Simulation summary

DFT (r2SCAN) predicts that ScAgAu$_2$Al$_2$ (#164) has a bulk modulus of 114 GPa.
DFT (r2SCAN) gives BaZn$_2$F$_6$ (#162) a bulk modulus of 67 GPa.
DFT (r2SCAN) gives FePtAl (#63) a bulk modulus of 186 GPa.
DFT (r2SCAN) predicts that Cu$_2$ZnSnSe$_2$S$_2$ (#42) has a bulk modulus of 70 GPa.
DFT (r2SCAN) predicts that LaAu$_3$Al$_3$ (#59) has a bulk modulus of 107 GPa.
DFT (r2SCAN) predicts that CaGa (Cmcm) has a bulk modulus of 39 GPa.
DFT (r2SCAN) predicts that Y$_2$Cu$_2$O$_2$TeS (#99) has a bulk modulus of 90 GPa.
r2SCAN+rVV10 gives Ba$_2$AuSe (#63) a bulk modulus of 35 GPa.
DFT (r2SCAN) predicts that NbFeRuAl (#216) has a bulk modulus of 235 GPa.
DFT (r2SCAN) predicts that MnRh5Zn6 (Immm) has a bulk modulus of 175 GPa.
DFT (r2SCAN) gives YRh$_5$SnP$_2$ (#123) a bulk modulus of 184 GPa.
DFT (r2SCAN) gives CoRh$_4$Pt$_5$ (#47) a bulk modulus of 252 GPa.
DFT (r2SCAN) predicts that RhAsSe (#29) has a bulk modulus of 142 GPa.
r2SCAN+U gives double perovskite Sr$_2$MnMoO$_6$ (#14) a bulk modulus of 136 GPa.
r2SCAN+rVV10 gives Y6AsTe5 (C2/m) a bulk modulus of 66 GPa.
DFT (r2SCAN) predicts that V$_3$WCr$_4$ (#123) has a bulk modulus of 170 GPa.
DFT (r2SCAN) gives CuMnGeS$_4$ (#74) a bulk modulus of 81 GPa.
DFT (r2SCAN) predicts that BaMgZn$_2$ (#62) has a bulk modulus of 33 GPa.
r2SCAN+rVV10 gives SrPdTe (I41md) a bulk modulus of 64 GPa.
DFT (r2SCAN) predicts that Ta2NbMoB4 (Amm2) has a bulk modulus of 299 GPa.
r2SCAN+U predicts that Pr$_2$NiZrO$_6$ (#14) has a bulk modulus of 165 GPa.
DFT (r2SCAN) gives PrNi2In (Pmma) a bulk modulus of 88 GPa.
DFT (r2SCAN) gives HfTaMn$_2$Ir$_2$Al$_2$ (#115) a bulk modulus of 176 GPa.
DFT (r2SCAN) gives TmCoSn (#62) a bulk modulus of 80 GPa.